First-principles data

formula; space group; case; theory; power conversion efficiency under lamp illumination [%]; open-circuit voltage under lamp illumination [V]; Jsc/Pin under the lamp [mA/W]; fill factor under lamp illumination [%]
ordered CdTe0.2Se0.8; I-4; light: lamp, lifetime: 1, gap: HSE06, bands: semilocal; a photovoltaic cell's simulation (drift-diffusion, with HSE06's gap and AMSET on r2SCAN's bands); 14.6; 0.45; 473; 68